Computed values

evGW0@r²SCAN gives C substituting for S (site 1 of 3) in AgCd2GaS4 (Pmn21) (1 in 16) a calculated energy gap between occupied and unoccupied states of 1.014 eV.

PBEsol+DMFT predicts that Ni3Cu7 (C2/m) has a largest screened d-shell local moment in the paramagnetic phase of 0.197 μ_B, a maximum short-time (τ = 0) d-shell moment of 0.974 μ_B and a quasiparticle mass enhancement of 1.498.

r²SCAN+rVV10 predicts that a neutral La-on-In antisite in LaY2InO (P4/mmm) (30-atom cell, from the pure elements) has an E_form of 2.5 eV.

r²SCAN+SOC gives neutral Mo on the Nb site (Mo_Nb) (next to 6 Mo, 6 Nb and 2 Pt) in PtMo5Nb6 (C2/m, No. 12) (24-atom cell) a near-Fermi-level density of states (DOS, window half-width ≈ 0.4 eV) of 0.582 states/eV per atom.

r²SCAN predicts that the (11-20) surface of BiTi4N2S (P-6m2, No. 187) (8.0 Å film) has a near-Fermi-level density of states (DOS, window half-width ≈ 0.2 eV) of 0.595 states/eV per atom.

LDA predicts that Ti4SnC2Se (P-6m2) has a near-Fermi-level density of states (DOS, window half-width ≈ 0.2 eV) of 0.451 states/eV per atom.

GGA-PBEsol gives the (001) surface of MnTiO4 (P2/c, No. 13) (4.9 Å film) (remark: not the ground state) an ionization energy of 6.3 eV.

GGA-PBEsol predicts that BiSnZnSb (Cc, No. 9) has a near-Fermi-level density of states (DOS, window half-width ≈ 0.4 eV) of 0.097 states/eV per atom.

HSE gives the (11-20) surface of PbMgS2 (R-3m, No. 166) (7.8 Å film) an E_surf of 0.3 J/m².

r²SCAN+SOC gives Li at the Al position (Li_Al) in AlPt3 (P4/mbm, No. 127) (1 in 8) (remark: doubtful: it includes the strain energy of another functional's geometry) a substitution energy E_sub of 1.3 eV.

MACE-MPA-0 (machine-learned potential) gives the (11-20) surface of InSr3O (P6_3/mmc, No. 194) (10.9 Å film) an E_surf of 0.6 J/m².

GGA-PBEsol predicts that Ni at the Nb position (Ni_Nb) in Nb2O5 (P-1, No. 2) (1 in 8) (remark: doubtful: it relaxed to a cell whose proportions differ from the given one's by over 8%) has a substitution energy E_sub of 10.1 eV.

r²SCAN gives the (001) surface of ScGe (Pnma) (5.4 Å film) an E_surf of 1.6 J/m².

HSE predicts that Ta3SiGe4 (P-43m) (remark: doubtful: it includes the strain energy of another functional's geometry) has a mixing energy relative to SiGe and TaGe in the F-43m structure of 119.6 meV atom⁻¹.

SCAN gives a sheet of WMoSeTe3 (Pmn21) (1 layer) a calculated bandgap energy of 1.2 eV.

AM05 gives Mo2YLaO8 (I-4m2, No. 119) a near-Fermi-level density of states (DOS, window half-width ≈ 0.4 eV) of 0.554 states/eV per atom, a spin polarization near the Fermi level of 53.00 % and a largest on-site spin moment of 0.707 μ_B.

mBEEF predicts that a neutral C vacancy in HfZrC (P3m1) (27-atom cell, from the pure elements) (remark: doubtful: it includes the strain energy of another functional's geometry) has an E_form of 2.8 eV.

rev-vdW-DF2 predicts that Zn2Pd2Zr (P4/mbm, No. 127) has a calculated bandgap energy of 0.0 eV.

TM gives the (11-20) surface of GaYN2 (P3m1, No. 156) (3.5 Å film) an ionization energy of 3.8 eV.

r²SCAN gives Ga at the Zn position (Ga_Zn) in ZnCuY2As2O2 (P-4m2, No. 115) (1 in 4) a unit cell dimension a of 3.875 Å, a c of 8.962 Å, a mean distance between the dopant and its 8 nearest neighbours of 2.641 Å and a ΔV_atom/V_atom of 0.168 %.

HSE06+D3(BJ) predicts that a sheet of Sn3Nb2S10 (C2/m, No. 12) (1 layer) (remark: doubtful: differences from other cells or methods may come from unequal k-meshes, smearings or other settings) has a calculated bandgap energy of 0.4 eV.

BEEF-vdW predicts that Sn at the Al position (Sn_Al) (site 3 of 4) in ZrHf2Al4C6 (R3m, No. 160) (1 in 16) (remark: doubtful: it includes the strain energy of another functional's geometry) has a substitution energy E_sub of 2.2 eV.

rVV10 predicts that a sheet of TeSe2 (C2/m, No. 12) (2 layers) has an energy of cleavage of 0.5 J/m².

HSE gives Zn2TiO4 (Fd-3m) a calculated largest energy gap near the Fermi level of 5.152 eV and a calculated energy gap between occupied and unoccupied states of 5.152 eV. In experiments on it, the optical gap is 3.44 eV (cubic inverse spinel, direct Tauc plot, phase assigned within multiphase powder, diffuse reflectance Tauc plot).